non-crystalline InGaZnO$_{4}$, In atom (bonded to 5 O; 3.85 Å from the defect) at interstitial H (charge +1; as a hydroxyl; nearest metals Ga at 2.3 Å, In at 2.7 Å, In at 2.8 Å, Ga at 2.8 Å and In at 3.0 Å) / r2SCAN meta-GGA (remark: not checked against measurements; a learned potential made the glass; without the cell's charged background, about 0.2 eV higher per unit of positive charge; with the core hole its sign may differ) / initial-state chemical shift of the In 1s binding energy from its mean in the defect-free film: -0.03 eV / defect-induced initial-state shift in the In 1s binding energy of the same atom: 0.13 eV